{"formula": "Ti10Ga6N", "sg": "P-31m, trigonal", "case": "substitutional niobium on the titanium site (site 1 of 3), 1 in 20", "xc": "DFT (PBEsol)", "average DOS within approximately ±0.4 eV of the Fermi level [states/eV per atom]": 0.881}
{"formula": "Rb2KCu3As2", "sg": "R-3m, rhombohedral", "case": "neutral potassium self-interstitial, 32-atom cell", "xc": "DFT-LDA", "theoretical largest spacing between adjacent energy levels near the Fermi level [eV]": 0.784, "theoretical HOMO-LUMO gap [eV]": 0.000}
{"formula": "Nb2RuIr9", "sg": "P4/mmm, tetragonal", "xc": "r2SCAN+SOC", "average DOS within approximately ±0.4 eV of the Fermi level [states/eV per atom]": 0.690}
{"formula": "ScIn2Hf4N7", "sg": "C2/m, monoclinic", "case": "substitutional germanium on the indium site, 1 in 4", "xc": "r2SCAN meta-GGA", "average DOS within approximately ±0.4 eV of the Fermi level [states/eV per atom]": 0.168}